Calculated properties

Task: estimate the r2SCAN+rVV10 result for amorphous Ge$_{0.35}$Te$_{0.35}$Se$_{0.3}$ (remark: a learned potential made the glass).
Answer: high-frequency relative permittivity (ε$_∞$) 11.0 and ε$_s$ 19.3

Task: estimate the r2SCAN+rVV10 result for amorphous Sn$_{0.58}$In$_{0.31}$Ge$_{0.11}$O$_{1.85}$ (remark: a learned potential made the glass).
Answer: high-frequency relative permittivity (ε$_∞$) 4.23 and ε$_s$ 14.6

Task: estimate the r2SCAN+rVV10 result for amorphous Ti$_{0.61}$Pb$_{0.39}$O$_{1.61}$ (remark: a learned potential made the glass).
Answer: high-frequency relative permittivity (ε$_∞$) 5.20 and ε$_s$ 31.7

Q: What does r2SCAN+rVV10 give for amorphous Nb$_{0.35}$Ti$_{0.35}$Zr$_{0.3}$O$_{2.17}$ (remark: a learned potential made the glass)?
A: The high-frequency relative permittivity (ε$_∞$) is 4.92 and the ε$_s$ is 25.1.

Q: What does r2SCAN+rVV10 give for amorphous silicon lanthanum oxynitride (La/(Si+La) = 0.35, N/(N+O) = 0.43) (remark: a learned potential made the glass)?
A: The high-frequency relative permittivity (ε$_∞$) is 3.82 and the ε$_s$ is 15.2.

Q: What does r2SCAN+rVV10 give for amorphous Al$_{0.39}$Zr$_{0.39}$Ga$_{0.17}$Ti$_{0.05}$O$_{1.72}$ (remark: a learned potential made the glass)?
A: The high-frequency relative permittivity (ε$_∞$) is 3.84 and the ε$_s$ is 16.4.

Task: estimate the r2SCAN+rVV10 result for amorphous Hf$_{0.51}$Sc$_{0.49}$O$_{1.75}$ (remark: a learned potential made the glass).
Answer: high-frequency relative permittivity (ε$_∞$) 4.39 and ε$_s$ 20.5

Task: estimate the r2SCAN+rVV10 result for amorphous N-Si-B (30 at.% Si and 15 at.% B, balance N, ρ = 2.854 g/cm³) (remark: a learned potential made the glass).
Answer: high-frequency relative permittivity (ε$_∞$) 4.19 and ε$_s$ 8.42

Q: What does r2SCAN+rVV10 give for amorphous Si$_{0.53}$Mg$_{0.31}$Sr$_{0.16}$O$_{1.53}$ (remark: a learned potential made the glass)?
A: The high-frequency relative permittivity (ε$_∞$) is 2.54 and the ε$_s$ is 7.22.

Q: What does r2SCAN+rVV10 give for amorphous B$_{0.47}$Al$_{0.33}$Si$_{0.2}$O$_{1.6}$ (remark: a learned potential made the glass)?
A: The high-frequency relative permittivity (ε$_∞$) is 2.32 and the ε$_s$ is 4.87.

Task: estimate the r2SCAN+rVV10 result for amorphous Hf$_{0.66}$Ta$_{0.17}$Zr$_{0.17}$O$_{2.08}$ (remark: a learned potential made the glass).
Answer: high-frequency relative permittivity (ε$_∞$) 4.42 and ε$_s$ 19.7

Task: estimate the r2SCAN+rVV10 result for amorphous Si60Bi25Hf15 oxide (remark: a learned potential made the glass).
Answer: high-frequency relative permittivity (ε$_∞$) 3.04 and ε$_s$ 8.87

Task: estimate the r2SCAN+rVV10 result for amorphous silicon oxynitride (N/(N+O) = 0.14) (remark: a learned potential made the glass; the cells have voids).
Answer: high-frequency relative permittivity (ε$_∞$) 2.36 and ε$_s$ 4.30

Q: What does r2SCAN+rVV10 give for amorphous Zn$_{0.5}$Ga$_{0.23}$Sn$_{0.15}$W$_{0.12}$O$_{1.5}$ (remark: a learned potential made the glass)?
A: The high-frequency relative permittivity (ε$_∞$) is 3.99 and the ε$_s$ is 13.9.

Task: estimate the r2SCAN+rVV10 result for amorphous In$_{0.95}$Si$_{0.05}$O$_{1.52}$ (remark: a learned potential made the glass).
Answer: high-frequency relative permittivity (ε$_∞$) 4.36 and ε$_s$ 14.7

Task: estimate the r2SCAN+rVV10 result for amorphous Ti$_{0.38}$Zr$_{0.33}$Nb$_{0.29}$O$_{2.15}$ (remark: a learned potential made the glass).
Answer: high-frequency relative permittivity (ε$_∞$) 4.94 and ε$_s$ 27.2

Task: estimate the r2SCAN+rVV10 result for amorphous S$_{0.55}$Ge$_{0.45}$ (remark: a learned potential made the glass).
Answer: high-frequency relative permittivity (ε$_∞$) 8.05 and ε$_s$ 15.4

Q: What does r2SCAN+rVV10 give for amorphous Ta$_{0.39}$Al$_{0.37}$Zr$_{0.24}$O$_{2.01}$ (remark: a learned potential made the glass)?
A: The high-frequency relative permittivity (ε$_∞$) is 3.93 and the ε$_s$ is 15.3.

Task: estimate the r2SCAN+rVV10 result for amorphous Ge33Te40Se27 (remark: a learned potential made the glass).
Answer: high-frequency relative permittivity (ε$_∞$) 11.7 and ε$_s$ 20.0

Q: What does r2SCAN+rVV10 give for amorphous Ge$_{0.3}$Nb$_{0.26}$Ta$_{0.24}$Hf$_{0.2}$O$_{2.25}$ (remark: a learned potential made the glass)?
A: The high-frequency relative permittivity (ε$_∞$) is 3.94 and the ε$_s$ is 15.9.

Task: estimate the r2SCAN+rVV10 result for amorphous Si$_{0.63}$Ge$_{0.26}$Nb$_{0.11}$O$_{2.06}$ (remark: a learned potential made the glass).
Answer: high-frequency relative permittivity (ε$_∞$) 2.44 and ε$_s$ 4.92

Q: What does r2SCAN+rVV10 give for amorphous In70Ge30 oxide (remark: a learned potential made the glass)?
A: The high-frequency relative permittivity (ε$_∞$) is 4.09 and the ε$_s$ is 15.0.

Q: What does r2SCAN+rVV10 give for amorphous Se$_{0.65}$As$_{0.35}$ (remark: a learned potential made the glass)?
A: The high-frequency relative permittivity (ε$_∞$) is 8.36 and the ε$_s$ is 12.2.

Q: What does r2SCAN+rVV10 give for amorphous Zn$_{0.67}$Al$_{0.33}$O$_{1.16}$ (remark: a learned potential made the glass)?
A: The high-frequency relative permittivity (ε$_∞$) is 3.42 and the ε$_s$ is 11.3.